With DFT (r2SCAN), we obtain for potassium hexafluoroplatinate(V) (KPtF<sub>6</sub>) in R-3, no. 148 a states at the Fermi level of 0.76 per eV per atom.

Calculations on the Mg-Ag-Ga compound Mg<sub>3</sub>AgGa<sub>2</sub> in P4/mmm, no. 123 with DFT (r2SCAN) yield a states at the Fermi level of 0.29 per eV per atom.

Calculations on the Zn-Ga-Al compound Zn<sub>2</sub>Ga<sub>5</sub>Al<sub>2</sub> in Ima2, no. 46 with DFT (r2SCAN) yield a states at the Fermi level of 0.32 per eV per atom.

Calculations on niobium ditelluride (NbTe<sub>2</sub>) in R-3m, no. 166 with r²SCAN+rVV10 yield a states at the Fermi level of 0.38 per eV per atom.

Calculations on Hf2CuGa in Amm2 with DFT (r2SCAN) yield a states at the Fermi level of 0.76 per eV per atom.

With DFT (r2SCAN), we obtain for the calcium palladium antimonide Ca<sub>2</sub>Pd<sub>6</sub>Sb in C2/m, no. 12 a states at the Fermi level of 0.45 per eV per atom.

With DFT (r2SCAN), we obtain for the Sc-Co-Ga compound Sc<sub>4</sub>Co<sub>2</sub>Ga<sub>5</sub> in P2/m, no. 10 a states at the Fermi level of 0.51 per eV per atom.

Calculations on the Ho-Cr-Al compound HoCr<sub>2</sub>Al<sub>20</sub> in Fd-3m, no. 227 with DFT (r2SCAN) yield a states at the Fermi level of 0.42 per eV per atom.

With DFT (r2SCAN), we obtain for NiPdPt in Cmcm a states at the Fermi level of 0.79 per eV per atom.

Calculations on the Ir-V-Al compound Ir<sub>2</sub>VAl in P4/mmm, no. 123 with DFT (r2SCAN) yield a states at the Fermi level of 0.39 per eV per atom.

Calculations on K3AgTe4 in Immm with r²SCAN+rVV10 yield a states at the Fermi level of 0.30 per eV per atom.

Calculations on the calcium gold silicide CaAu<sub>2</sub>Si<sub>2</sub> in I4/mmm, no. 139 with DFT (r2SCAN) yield a states at the Fermi level of 0.26 per eV per atom.